Cu2Ba3Ge2 (Immm), (0 0 1) facet by r²SCAN+rVV10 => vacuum work function 2.0 eV